According to r2SCAN, Zr<sub>5</sub>Zn<sub>4</sub> in P6<sub>3</sub>/mcm has a maximum local magnetic moment of 0.35 Bohr magnetons, a saturation magnetization of 0.00 T, an abs((N_↑ − N_↓)/(N_↑ + N_↓)) at E<sub>F</sub> of 0.00 % and an energy by which FM order is favored over the best competing order of -4 meV per magnetic atom.
According to r2SCAN, Sr<sub>4</sub>CdO<sub>5</sub> in I4/m has a density ρ of 5.54 g/cm³, a signed distance to the hull of all other phases (positive above) of 19 meV atom⁻¹ and a crystal binding energy relative to isolated atoms of 4.86 eV per atom.
According to r2SCAN, SrMgPd in Pnma has a net spin moment of 0.0 μB per atom.
At the the Bethe-Salpeter equation (on r²SCAN's bands, from G0W0's gap) level, ditellurium pentoxide (Te<sub>2</sub>O<sub>5</sub>) in P2<sub>1</sub> shows a calculated E<sub>opt</sub> (lowest bright exciton, QP gap from G0W0) of 3.73 eV.